| Crystal | Case | Theory | Remark | Result |
|---|---|---|---|---|
| near-interface oxygen vacancy in a-Al2O3/a-In3GaZn2O8 | 6.8 Å into the amorphous In3GaZn2O8 from interface 1, at a site bonded to 1 Ga + 1 In + 2 Zn | HISS | one site in one model; a metastable level in HSE06; the glass itself may hold the carrier; includes a wider rearrangement of the stack; not converged with the cell's size; the same calculation in HSE06 missed its lab check | E_t − E_v (+1/0), a-In3GaZn2O8 2.53 eV |
| aluminum on the indium site with added hydrogen near the interface of a-HfO2 on a-In3GaZn2O8 | 1.5 Å into the amorphous In3GaZn2O8 from interface 1 | DFT-r2SCAN | one site in one model; a metastable level in HSE06; the glass itself may hold the carrier; the same calculation in HSE06 missed its lab check | E_t − E_v (0/-1), a-In3GaZn2O8 0.46 eV |